At the sX-LDA level, NaLi2Sc6Nb3N12 (Fmm2) (remark: doubtful: it includes the strain energy of another functional's geometry) shows an excess enthalpy over a mechanical mixture of Fmm2 LiSc2NbN4 and Fmm2 NaSc2NbN4 of -0.292 meV per atom.